Simulation summary

crystal; symmetry; case; theory; result
N2 Nb1 Ta1; P-6m2; -; DFT (PBE); lowest zone-center optical phonon frequency (negative if imaginary) 144.1 cm^-1
Mo2 S3 Se4 Te1 W2; Pm; -; optB88-vdW; calculated band-gap energy 0.75 eV
Ge5 N8 Si1; I-4; neutral interstitial O, cell size N_atoms = 28; DFT (PBEsol); maximum change in position of a host atom 0.604 Å
In1 N2 Sc1; R-3m; neutral missing In atom, cell size N_atoms = 32; DFT (PBE); calculated gap between the highest occupied and lowest unoccupied levels 0.000 eV
Ir1 O6 W1; P4/mmm; neutral missing O atom (next to 2 Ir), cell size N_atoms = 32; DFT (PBE); density of states within about 0.4 eV of the Fermi energy 0.510 states/eV per atom
Co1 Fe1 Ni1 (11-20) surface; P3m1; thickness t = 4.9 Å; DFT (PBEsol); surface energy 2.68 J/m2
Ge2 Mg1 Sc1 (010) surface; Amm2; thickness t = 6.1 Å; DFT (PBEsol); density of states within about 0.2 eV of the Fermi energy 0.753 states/eV per atom
NiAs-type SnCu (10-10) surface; P6_3/mmc; thickness t = 14.1 Å; DFT-LDA; work function Φ 4.60 eV
Mo2 Se8 Ta1 W1; Pmm2; I dopant on a Se site (next to 1 Mo and 2 W), 1 in every 16 substituted; PBE+D3(BJ); density of states within about 0.4 eV of the Fermi energy 0.248 states/eV per atom
Ag3 Ti1; Pm-3m; Hf dopant on a Ti site, 12.5% Hf substitution; PW91; "density of states within about 0.4 eV of the Fermi energy 1.127 states/eV per atom; spin polarization near EF 43.34 %; net spin magnetic moment per cell 15.67 Bohr magnetons; highest spin magnetic moment among all atomic sites 1.464 Bohr magnetons"
Pt2Mo-type VNi2; Immm; (110) surface, 10.2 Å film; DFT (PBEsol); "⟨dNN⟩ 2.430 Å; film thickness (nucleus to nucleus) 8.078 Å; shortest interatomic distance 2.413 Å"
Nb1 O4 V1; P2_1; neutral missing Nb atom, cell size N_atoms = 36; r2SCAN meta-GGA; "density of states within about 0.4 eV of the Fermi energy 0.213 states/eV per atom; spin polarization near EF 99.65 %; net spin magnetic moment per cell 7 Bohr magnetons; highest spin magnetic moment among all atomic sites 1.242 Bohr magnetons"